With GGA-PBE, we obtain for a two-dimensional structure of V2MoReS8 an E_form of -0.83 eV atom⁻¹.
With LDA, we obtain for Ti3Hf2C2N3 (I4/mmm) (remark: doubtful: it includes the strain energy of another functional's geometry) an E_form of -1.79 eV atom⁻¹.